DFT results

We ran r²SCAN+rVV10 on polar orthorhombic (Pca21) ZrO2 with Ga on 6.25% of the cation sites and compensating vacancies on 1.56% of the O sites ((111) film at 0% biaxial strain, one quasi-random Zr30Ga2O63 cell) and found that its effective coordination number of gallium is 4.9, its average bond distance of Ga to its bonded neighbors is 1.956 Å, its effective coordination number of zirconium is 6.6, its average bond distance of Zr to its bonded neighbors is 2.138 Å, its effective coordination number of oxygen is 3.3 and its average bond distance of O to its bonded neighbors is 2.126 Å.

We ran DD-PBE0 on V_O in amorphous In-Ga-Zn-O (In:Ga:Zn = 1:2:1 at. ratio) (remark: a learned potential made the glass; not checked against measurements) and found that its standard deviation over samples of the +2/0 transition level, between each charge's most stable site is 0.19 eV.

When the reaction HfI4 → HfI3* + I* on OH-terminated amorphous Ta2O5 (4.7 OH nm⁻²) (supercell area of 1.27 nm²) is calculated with r²SCAN+rVV10 (remark: one patch of a glass that a learned potential made; the saddle covers only part of the step; the slab has a lower form), the Hf–O separation at the saddle point for the bond that forms is 2.91 Å, the I–Ta separation at the saddle point for the bond that forms is 3.97 Å, the dTS(Hf–I) of the bond cleaved in the reaction is 3.00 Å and the TS imaginary frequency (lower bound) is 15 1/cm.

When the gas-phase protolysis CoCp2 + HCOOH → Co(HCOO)Cp + CpH is calculated with PBE0-D3(BJ)//ωB97X-D3(BJ) (remark: the same calculation in ωB97M-V missed its lab check on activation energies; part of the path wasn't followed, so the barrier may be higher), the enthalpy of activation at 298 K (doublet pathway, from separated reactants) is 68.6 kJ mol⁻¹.

When Mg substituting for Cu at an intrinsic stacking fault (ISF) on (111) in copper (#225) is calculated with PBEsol on r²SCAN geometries (remark: not checked against measurements), the E_seg at the site nearest the fault plane, negative for binding is -0.045 eV.

We ran LDA on polar orthorhombic (Pca21) HfO2 with La on 6.25% of the cation sites and compensating vacancies on 1.56% of the O sites ((001) film at -1% biaxial strain, one quasi-random Hf30La2O63 cell, single domain, axis 1 the long one and 3 along the polarization as counted from fluorite) (remark: not checked against measurements) and found that its elastic stiffness coefficient c11 (Voigt notation) is 418 GPa, its elastic stiffness coefficient c22 (Voigt notation) is 382 GPa, its elastic stiffness coefficient c33 (Voigt notation) is 394 GPa, its elastic stiffness coefficient c23 (Voigt notation) is 142 GPa, its elastic stiffness coefficient c13 (Voigt notation) is 142 GPa and its elastic stiffness coefficient c12 (Voigt notation) is 177 GPa.

When the gas-phase addition MoO2F2 + BCl3 → MoO(BCl2O)ClF2 is calculated with transition-state theory with Eckart tunneling on ωB97M-V//ωB97X-D3(BJ) (remark: not checked against measurements; a lower saddle may exist; may be far slower at low pressure), the log₁₀ reaction probability per collision (100 °C, high-pressure limit) is -7.1, the log₁₀ reaction probability per collision (200 °C, high-pressure limit) is -6.7, the log₁₀ reaction probability per collision (300 °C, high-pressure limit) is -6.4 and the log₁₀ reaction probability per collision (400 °C, high-pressure limit) is -6.2.

When electron-impact ion-pair formation from gas-phase CrS2 giving CrS⁺ and S⁻ is calculated with r²SCAN-D4//ωB97X-D3(BJ) (remark: not checked against measurements), the thermochemical threshold Eth(0 K) is 9.36 eV.

We ran r2SCAN on polar orthorhombic (Pca21) ZrO2 with Mg on 3.12% of the cation sites and compensating vacancies on 1.56% of the O sites ((111) film at -3% biaxial strain, one quasi-random Zr31MgO63 cell, single domain, axis 1 the long one and 3 along the polarization as counted from fluorite) (remark: not checked against measurements) and found that its elastic stiffness coefficient c11 (Voigt notation) is 406 GPa, its elastic stiffness coefficient c22 (Voigt notation) is 396 GPa, its elastic stiffness coefficient c33 (Voigt notation) is 379 GPa, its elastic stiffness coefficient c23 (Voigt notation) is 133 GPa, its elastic stiffness coefficient c13 (Voigt notation) is 133 GPa and its elastic stiffness coefficient c12 (Voigt notation) is 171 GPa.

We ran LDA on r²SCAN+rVV10 geometries on a freestanding (001)-oriented ZrO2 thin film 6 cation layers thick, cut from the ferroelectric orthorhombic Pca2_1 phase (slab at +1.5% equibiaxial strain, polar axis along [001], coverage of 1 OH⁻ (positive face) and 1 H⁺ (negative face) per 27 Å²) (remark: not checked against measurements; rough, as the bare film leaves this phase) and found that its ΔE_rxn per pair of charges added to the faces (clean-slab reference, H2O consumed, exothermic if negative) is -0.993 eV.

When the first transition state for In-O bond cleavage by F⁻ in the In2O3 cluster model In(OH)F(H2O)-OIn(OH)2(H2O) in water (3 further explicit waters, etchant at 1 mol/L, a path on which the metal first binds the new group; at this point: In-F forms) is calculated with ωB97M-V/SMD//B3LYP-D4, the In-O WBO (bond to leaving group) is 0.34, the intrinsic atomic orbital partial charge on the central indium atom is 1.58 e, the net atomic charge of the leaving O from IAO population analysis is -0.92 e and the Wiberg index of the developing In···F bond is 0.10.

We ran detailed balance with unit sticking on optB88-vdW//rev-vdW-DF2 on surface-bound SiH3Br on (10-11)-oriented hexagonal MoSi2 with silicon termination (remark: the same calculation in rev-vdW-DF2 missed its lab check on binding energies) and found that its log10 of the thermal desorption rate constant k_des in s⁻¹ at 200 °C is 10.9, its log10 of the thermal desorption rate constant k_des in s⁻¹ at 300 °C is 11.5 and its log10 of the thermal desorption rate constant k_des in s⁻¹ at 400 °C is 12.0.